* amorphous InGaZnO4 of low density (5.53 g/cm³), In atom (bonded to 5 O; 3.73 Å from the defect) at an O vacancy holding one H (charge -1; as H on metal; the missing O was bonded to 1 In, 1 Ga and 1 Zn; nearest metals Ga at 1.8 Å, Zn at 1.9 Å, In at 2.6 Å, Ga at 2.8 Å and Ga at 3.4 Å): HSE06 on r²SCAN geometries (remark: such values missed their lab check, which had only other elements; a learned potential made the glass; metals trap two of the electrons, and in HSE06 such forms are almost never as stable as charge +1) quadrupole coupling C_Q of ¹¹⁵In 183 MHz